## CsKBrI (R3m), +2% uniaxial strain along [0001]
HSE results
computed E_g (direct): 4.716 eV